Simulation summary

| Formula | Space group | Case | Theory | Remark | Result |
|---|---|---|---|---|---|
| RhNiCuGa | F-43m | (110) surface, 8.2 Å film | HSE06 | doubtful: it includes the strain energy of another functional's geometry | E$_{surf}$ 1.80 J m⁻² |
| Ca4N2ClI | R-3m | (11-20) surface, 3.7 Å film | r2SCAN+SOC | doubtful: it includes the strain energy of another functional's geometry | E$_{surf}$ 0.57 J m⁻² |
| Zn$_{2}$BeS$_{3}$ | Imm2 | (010) slab, slab thickness = 11.0 Å | r2SCAN | - | E$_{surf}$ 0.59 J m⁻² |
| SrCrF6 | R-3m | (11-20) surface, 10.7 Å film | HSE06 | doubtful | net spin moment 0.08 Bohr magnetons per atom |